Simulation summary

r2SCAN on r2SCAN+rVV10 geometries predicts that a surface Hf atom (bonded to 6 O, and to I of the adsorbate; 3.2 Å below the adsorbate-free surface's top heavy atom) beside reacted HI (split into I (on Hf) and H (on O)) on HfO2 (amorphous, 6.7 surface OH per nm²) (areal coverage of 0.84 per square nanometer) (remark: one small patch, and a learned potential made the glass; other products may be lower) has an initial-state Bader charge of Hf (no core hole) of 2.60 e and a Bader charge on core-ionised Hf, counting the hole's positive charge of 2.69 e.